First-principles data

crystal  case  method  atomic-sphere magnetic moment of the Mo at t = 109.72 fs [μ_B]  atomic-sphere magnetic moment of the Mo at t = 137.79 fs [μ_B]  atomic-sphere magnetic moment of the Mo at t = 177.09 fs [μ_B]  atomic-sphere magnetic moment of the Mo at t = 233.23 fs [μ_B]
clean Mo(110) + 1.2 N/nm²  recoil ejection of Mo from the surface, kick along the outward normal to the Mo atom, which has 10 Mo-Mo and 1 Mo-N bonds to the surface and lies 1.10 Å below the highest atom, 0.84 nm² cell at 0 K, one trajectory after a recoil of 9.643 eV  r²SCAN molecular dynamics  4.26  4.40  4.50  4.55